Simulation summary

Q: What does MACE-MPA-0 (machine-learned potential) give for a sheet of 1T-PtSe2 [P-3m1] (1 layer) (remark: doubtful: it includes the strain energy of another functional's geometry)?
A: The E<sub>f</sub> is -0.4 eV/atom.

Task: estimate the rev-vdW-DF2 result for a sheet of Mo3ReS5Te3 [Cm] (1 layer) (remark: doubtful: it includes the strain energy of another functional's geometry).
Answer: E<sub>f</sub> -0.4 eV/atom

Q: What does PET-OMat-S (machine-learned potential) give for a sheet of VReSe3S?
A: The E<sub>f</sub> is -0.6 eV/atom.

Q: What does r2SCAN give for SnSe2 [I-42d]?
A: The E<sub>f</sub> is -0.4 eV/atom.
Experiment gives SnSe2 (P-3m1) a formation enthalpy of -124.7 kJ/mol, or -0.4308 eV/atom (298 K).

Task: estimate the r2SCAN result for L12 MgAg<sub>3</sub> [#221].
Answer: E<sub>f</sub> -0.1 eV/atom

Q: What does r2SCAN+rVV10 give for ordered YScAl<sub>0.5</sub>In<sub>0.5</sub>N<sub>3</sub> [#8] (remark: doubtful: it includes the strain energy of another functional's geometry)?
A: The E<sub>f</sub> is -1.6 eV/atom.

Task: estimate the MACE-MPA-0 (machine-learned potential) result for delafossite InCuO2 [R-3m].
Answer: E<sub>f</sub> -1.3 eV/atom

Q: What does PET-OMat-S (machine-learned potential) give for a 2D sheet of ordered GeS<sub>0.25</sub>Se<sub>0.25</sub>Te<sub>0.5</sub> [#6] (1-layer-thick film) (remark: doubtful: it includes the strain energy of another functional's geometry)?
A: The E<sub>f</sub> is -0.1 eV/atom.

Q: What does MACE-MPA-0 (machine-learned potential) give for HfTi2Nb3C5N [Cm]?
A: The E<sub>f</sub> is -0.9 eV/atom.

Q: What does LDA give for ordered Ga<sub>0.5</sub>Al<sub>0.5</sub>Sb [#8] (remark: doubtful: it includes the strain energy of another functional's geometry)?
A: The E<sub>f</sub> is -0.2 eV/atom.

Q: What does LDA give for ZrWN<sub>2</sub> [#174] (remark: doubtful: it includes the strain energy of another functional's geometry)?
A: The E<sub>f</sub> is -1.4 eV/atom.

Task: estimate the SevenNet-0 (machine-learned potential) result for Cd<sub>2</sub>MgS<sub>3</sub> [#156].
Answer: E<sub>f</sub> -0.9 eV/atom

Task: estimate the LDA result for Ca2SnP2Cl2 [Pm].
Answer: E<sub>f</sub> -1.3 eV/atom

Q: What does SCAN give for Sc2AlGaO6 [Cm] (remark: doubtful: it includes the strain energy of another functional's geometry)?
A: The E<sub>f</sub> is -3.3 eV/atom.

Q: What does PBEsol give for TiCuSb [#194]?
A: The E<sub>f</sub> is -0.2 eV/atom.

Task: estimate the PET-MAD-S 1.6+D3(BJ) (machine-learned potential) result for BaSrBi [Imm2].
Answer: E<sub>f</sub> -1.0 eV/atom

Task: estimate the SevenNet-l3i5 (machine-learned potential) result for Hf<sub>5</sub>N<sub>5</sub>O<sub>2</sub> [#12].
Answer: E<sub>f</sub> -2.1 eV/atom

Q: What does WC give for ZrCo<sub>6</sub>Si<sub>5</sub>Ge [#183]?
A: The E<sub>f</sub> is -0.6 eV/atom.

Task: estimate the SevenNet-l3i5 (machine-learned potential) result for Ba<sub>4</sub>F<sub>4</sub>ICl<sub>3</sub> [#107].
Answer: E<sub>f</sub> -3.2 eV/atom

Task: estimate the LDA result for TiSiO<sub>4</sub> [#65].
Answer: E<sub>f</sub> -3.2 eV/atom

Q: What does r2SCAN give for Co<sub>3</sub>Ru [#221] (remark: doubtful: it includes the strain energy of another functional's geometry)?
A: The E<sub>f</sub> is 0.1 eV/atom.

Task: estimate the PBEsol result for SrPbGe<sub>2</sub>O<sub>6</sub> [#123].
Answer: E<sub>f</sub> -1.9 eV/atom

Q: What does LDA give for ordered W<sub>0.5</sub>Mo<sub>0.5</sub>B<sub>2</sub> [#160]?
A: The E<sub>f</sub> is -0.4 eV/atom.

Task: estimate the PBEsol result for In2PSb [R-3m].
Answer: E<sub>f</sub> 0.0 eV/atom